- α-aluminum oxide (space group R$\bar{3}$c), complex of F on the O site and N on the O site, charge +1, spin 1/2, about C1 symmetry, nucleus: O with 4 Al at 1.87 to 1.97 Å, 2.65 Å from the atom with the most spin: HSE06 integrated p spin density inside the atomic PAW sphere 0.016 electrons
- polar orthorhombic hafnia (space group Pca2$_1$), complex of F on the O site and N on the O site, charge +1, spin 1/2, on the O site with 3 Hf at a mean 2.10 Å and the O site with 3 Hf at a mean 2.10 Å, about C1 symmetry, nucleus: O with 4 Hf at 2.12 to 2.24 Å, 2.79 Å from the atom with the most spin: HSE06 (remark: the electron may be partly the host's own) integrated p spin density inside the atomic PAW sphere 0.018 electrons
- monoclinic zirconium dioxide (space group P2$_1$/c), complex of Cl on the O site and a F interstitial defect, charge +1, spin 1/2, on the O site with 3 Zr at a mean 2.09 Å, about C1 symmetry, nucleus: O with 4 Zr at 2.17 to 2.26 Å, 2.66 Å from the atom with the most spin: HSE06 (remark: this charge is never the stable one) integrated p spin density inside the atomic PAW sphere 0.020 electrons